CsPrS2 (#166), under 1 GPa / r²SCAN / calculated band gap 0.15 eV
SiGe (P-6m2), +0.75% biaxial strain in the (10-10) plane / GFN1-xTB (tight binding) (remark: doubtful: the gap is so narrow that the bands may be crossed or inverted) / calculated band gap 0.07 eV; vs experiment: Si0.5Ge0.5 (alloy, amorphous): optical gap 1.45 eV (film, hydrogenated a-Si,Ge:H, about 50 at.% Ge, glow discharge, Tauc plot)
SrCa2In4O9 (R32) / GW (G0W0@PBE) / calculated band gap 2.86 eV
C4H5N2O3P (P21/c) / M05-2X / calculated band gap 7.28 eV
Sr2ZnO3 (#164) / HSE / calculated band gap 3.95 eV
CaTiPb2O6 (P4mm), +1.5% biaxial strain in the (001) plane, other dimensions held / HSE / calculated band gap 1.43 eV
KNa2VSe4 (I-42m) / N12-SX / calculated band gap 1.95 eV
Tl3AsS3 (#160), (0001) in-plane biaxial strain of -0.8% / LDA / calculated band gap 0.43 eV